HfZrO₄ (Pc), Ga substituting for Hf paired with Y substituting for Zr, polar o-phase, (001) planes stacked Hf/Zr/Hf/Zr, q = -1, spin state S = 1/2, local symmetry ~C1 by PBEsol on HSE06 geometries (remark: this charge is never the stable one) => net unpaired spin on all gallium atoms combined -0.01 electrons, net unpaired spin on all hafnium atoms combined -0.01 electrons, net unpaired spin on all oxygen atoms combined 1.03 electrons, net unpaired spin on all yttrium atoms combined 0.00 electrons, net unpaired spin on all zirconium atoms combined -0.01 electrons
beta-Ga₂O₃ (C2/m), Li substituting for Ga paired with Si substituting for Ga, net charge 0, electron spin 1/2, host Ga sites with 4 bonds to O averaging 1.84 Å and 4 averaging 1.84 Å, symmetry close to C1 by DFT-HSE06 => net unpaired spin on all gallium atoms combined -0.02 electrons, net unpaired spin on all lithium atoms combined 0.00 electrons, net unpaired spin on all oxygen atoms combined 1.02 electrons, net unpaired spin on all silicon atoms combined 0.00 electrons
zinc-blende GaP, vacancy on the Ga sublattice paired with H at an interstitial site, 0 charge state, spin-1, near-C_3v symmetry by DFT-HSE06 => net unpaired spin on all gallium atoms combined 0.15 electrons, net unpaired spin on all hydrogen atoms combined 0.04 electrons, net unpaired spin on all phosphorus atoms combined 1.81 electrons